First-principles data

[r2SCAN with a full core hole] low-density amorphous InGaZnO4 (5.24 g/cm³), O atom (neighbours Zn at 1.88 Å (which has 3 O), Zn at 1.89 Å (4 O), Zn at 2.08 Å (4 O), In at 2.17 Å (5 O)), undefected host, quenched structure no. 1, broadening width 1 eV, energies corrected to reproduce the experimental peak in ZnO (remark: not checked against measurements; a learned potential made the glass): oxygen K-edge photoabsorption cross section at peak 1 of 2 = 1.29 Mb, O K-edge absorption cross section at the 2nd of 2 peaks = 0.90 Mb
[HSE06 ΔSCF on r2SCAN+rVV10 geometries] clean AlN(10-10), C atom (in C2H7Si; bonded to 3 H and Si; one of 2 alike) of reacted SiHMe3 (split into C2H7Si (on Al and N) and CH3 (on Al)), coverage 1.08 × 10¹⁴ cm⁻² (remark: its lab check passed, but had no case like this; other products may be lower): C 1s BE (vs. E_vac of the adsorbate-free surface, one-point calibration to experiment) = 289.18 eV
[r2SCAN-D4//ωB97X-D3(BJ)] gas-phase dissociative electron attachment e⁻ + PhNHMe → C6H6N (SMILES [NH]c1ccccc1) + CH3⁻, parent molecule: N-methylaniline (remark: not checked against measurements): 0 K thermochemical threshold energy = 2.89 eV
[PBE0-D3(BJ)//ωB97X-D3(BJ)] ionizing collision of an electron with a free PbOF2 molecule producing PbF2 + O⁺ + 2e (remark: not checked against measurements): 0 K thermochemical threshold energy = 14.28 eV
[LC-ωPBE-D3(BJ)/SMD//B3LYP-D4] aqueous cleavage of the Si-H bond of Si(OSiH3)3-H (a cluster model of silicon's native oxide) by water (helped by H3PO4), with 3 extra explicit water molecules and 1 M etchant, via an associative route (remark: this method missed its lab check): reactant-complex free energy at 25 °C, referenced to the free reactants = 34.6 kJ/mol, ΔG(INT) vs. separated reactants (adduct, 25 °C) = 79.5 kJ/mol, G_rel of TS2 (Si-H scission, 2 H transfers, T = 25 °C, isolated reactants as zero) = 108.3 kJ/mol, ΔG of the product complex vs. separated reactants (25 °C) = -56.2 kJ/mol
[ωB97X-D3(BJ)] gaseous Ir(MeCp)(chd), chd: 1,3-cyclohexadiene: μ = 1.13 D
[transition-state theory on HSE06-D3(BJ)//r2SCAN+rVV10] SiC (4H polytype, (0001) surface, one H bound to each top Si), reaction Mo(CO)6 → Mo(CO)5* + CO, supercell area 0.98 nm², p_gas = 10 Pa (remark: not checked against measurements; on the hexagonally stacked one of this polytype's two terraces): Arrhenius activation energy of the gaseous product's desorption step, 250 °C = 0.10 eV, log10 of the first-order rate constant for desorption of the gaseous product in s⁻¹ at 250 °C = 12.6
[CCSD(T)//ωB97X-D3(BJ)] the gas-phase dissociative electron attachment e⁻ + IrH(CO)2 → Ir(CO)2⁻ + H (remark: not checked against measurements): 0 K thermochemical threshold energy = 0.69 eV
[rev-vdW-DF2//PBE0-D3(BJ)] the gas-phase reaction SiH3OCH(CH2N(CH3)2)(CH3) → CH3N(CH3)CH2C(CH3)O + SiH4 (remark: the same calculation in ωB97M-V missed its lab check on main-group barriers): transition-state enthalpy relative to reactants at 298 K, one step = 224.9 kJ/mol
[HSE06 on r2SCAN+rVV10 geometries] theta-Al2O3 (001) slab model (space group C2/m, 2 cation layers, no substrate), indexed with a = 11.8 Å, b = 2.9 Å, c = 5.6 Å, no adsorbates (remark: not checked against measurements; the film left that phase as it relaxed, and what it became depends on the search; the k-mesh can miss a band edge): ionization energy averaged over both surfaces = 7.64 eV, depth of the conduction band minimum below the vacuum level, averaged over both faces = 2.81 eV, calculated energy gap (counting any surface states) = 4.83 eV
[transition-state theory on optB88-vdW//r2SCAN+rVV10] methylated a-SiO2 (SiOCH model) with 2.8 Si-CH3 and 1.4 OH per nm², reaction O-H* + Ru(EtCp)2 → O-Ru(EtCp)* + EtCpH (Ru(EtCp)2 = bis(ethylcyclopentadienyl)ruthenium) at a full inhibitor layer of bis(dimethylamino)dimethylsilane (bound by SiMe2(NMe2)2 + H* → SiC4H12N* + C2H7N; 0.7 per nm²), supercell area 1.45 nm², p_gas = 10 Pa (remark: not checked against measurements; one patch of a glass that a learned potential made; the slab may have a lower form; with estimated vibrations): Arrhenius activation energy of the gaseous product's desorption step, 250 °C = 1.42 eV, log10 of the first-order rate constant for desorption of the gaseous product in s⁻¹ at 250 °C = 5.5
[r2SCAN + Landauer transport] interstitial B at the (113) twin boundary of C54-TiSi2, 2.79 solute atoms per nm², with a the shortest axis and c the longest (remark: this method missed its lab check on pure metals' clean boundaries; may not be converged): excess specific resistance relative to the clean boundary = 0.010 fΩ m², specific resistance = 1.68 fΩ m², mean electron reflection probability = 50.2 %, conductance per area from the Landauer formula = 0.2987 ×10¹⁵ S/m²